Al5InN6 [No. 156], germanium substitutional on aluminum (Ge_Al) (site 1 of 5), 20% Ge | PBEsol+D3(BJ) (remark: doubtful) | net spin moment of the cell 0.086 μB | largest spin moment on one atom 0.009 μB
MoTiS2Se2 [No. 156], arsenic substitutional on sulfur (As_S) (next to 3 Mo), 25% As | r2SCAN+D3(BJ) | density of states within about 0.4 eV of the Fermi level 0.451 states/eV per atom
SnSi5C6 [No. 6] | DFT-r2SCAN | mean distance from C to its 4 nearest neighbours 1.940 Å
ZrSeS2 [No. 6] | r2SCAN+D3(BJ) | hole mass (harmonic mean over directions) 0.615 m_e
CrB (chromium monoboride) [No. 63], (001) slab, 8.7 Å film | WC | density of states within about 0.2 eV of the Fermi level 0.748 states/eV per atom | spin polarisation near the Fermi level 13.99 % | largest spin moment on one atom 1.211 μB
Ge2N2O [Cmc21] | PBE+D3 | computed band gap 2.69 eV
Cu3LaBa2O6 [No. 123], neutral oxygen vacancy defect (Vac_O) (5-fold site), 24-atom cell, from the pure elements | DFT-PBEsol | formation energy 4.14 eV
SnSiGe4C6 [No. 8] | SCAN (remark: doubtful: it includes the strain energy of another functional's geometry) | energy of mixing from SnSi5C6 and SnGe5C6 in the Cm structure 12.65 meV/atom
rock-salt scandium nitride(001) [No. 225], 8.9 Å film | DFT (LDA) | density of states within about 0.2 eV of the Fermi level 0.017 states/eV per atom
HfTiSi4 [F222], (110) surface, 8.5 Å film | MACE-MPA-0 (machine-learned potential) | surface energy 2.02 J/m2
HfO2 [P42/nmc], (100) surface, 3.6 Å film | PW91 | computed band gap 3.95 eV; vs measured: bulk HfO2 (phase not stated): band gap 5.9 eV
ordered W0.375Mo0.625N [No. 8], neutral nitrogen vacancy defect (Vac_N) (site 3 of 6), 32-atom cell | DFT-r2SCAN | density of states within about 0.4 eV of the Fermi level 0.366 states/eV per atom